Calculated properties

Q: What does PBEsol give for ZnBa$_{3}$As$_{2}$O (P4/mmm, #123) (under an applied pressure of 0.5 GPa) (remark: doubtful: the gap is so narrow that the bands may be inverted)?
A: The directionally averaged hole effective mass (harmonic mean) is 0.233 mₑ.

When unstrained SrHfO3 (cubic perovskite, Pm-3m) is measured, the band gap is 6.1 eV.
Q: What does mBEEF give for strontium hafnate (SrHfO$_{3}$) (Cmcm, #63) (ε_[100] = -1%, uniaxial)?
A: The calculated electronic band gap is 3.97 eV.

Q: What does PBEsol give for Zr2NbSi2 (P4/mbm)?
A: The mean atomic volume is 17.3 Å^3/atom.

Task: estimate the MS-B86bl result for Pt2Ni3Pb4 (P3m1) (-0.75% biaxial strain in the (0001) plane).
Answer: calculated electronic band gap 0.00 eV

Task: estimate the PET-OMat-S (machine-learned potential) result for Hg$_{2}$Be$_{2}$Se$_{3}$Te (Cm, #8) (remark: without LO-TO splitting).
Answer: top zone-centre optical mode 542 cm-1

Q: What does MACE-MPA-0 (machine-learned potential) give for Ga$_{3}$Ni$_{4}$Ca (R$\bar{3}$m, #166)?
A: The C$_{44}$ is 32.92 GPa, the Poisson's ratio (Hill) is 0.339, the aggregate compressional wave velocity V$_{P}$ is 4.513 km s⁻¹, the transverse sound velocity v$_{t}$ of the polycrystalline aggregate is 2.229 km s⁻¹ and the Debye characteristic temperature from elastic data is 299.9 K.

Q: What does GW (G0W0 from r2SCAN) give for CuRbF$_{6}$ (R$\bar{3}$, #148)?
A: The calculated electronic band gap is 4.05 eV.

Q: What does SOGGA11-X give for TlKI$_{2}$ (R$\bar{3}$m, #166)?
A: The calculated minimum vertical band gap is 5.274 eV, the isotropic shear modulus μ (Hill approximation) is 6.05 GPa, the E$_{Hill}$ is 15.83 GPa, the C$_{11}$ is 20.90 GPa, the C$_{12}$ is 8.14 GPa and the C$_{13}$ is 11.64 GPa.

Task: estimate the MS2 result for a sheet of Sn2SeTe (+2.4% biaxial strain in its plane).
Answer: EA 3.68 eV

Task: estimate the HSEsol+SOC result for ZnCu$_{2}$CdSc$_{4}$ (R$\bar{3}$m, #166).
Answer: D(E) averaged from about 0.2 eV below to about 0.2 eV above E$_{F}$ 0.560 states/eV per atom

In experiments on unstrained In2O3 (bixbyite), the band gap is 2.9 eV (direct, dipole-forbidden).
Q: What does GW (G0W0 from HSE06) give for indium oxide (In$_{2}$O$_{3}$) (Cmc2$_{1}$, #36) ((001) biaxial strain, ε = +3%)?
A: The calculated electronic band gap is 3.27 eV.

Task: estimate the PBEsol+D3 result for CH$_{6}$N$_{4}$O$_{4}$ (P2$_{1}$/c, #14) (under an applied pressure of 4 GPa) (remark: doubtful).
Answer: electron band mass 3.31 mₑ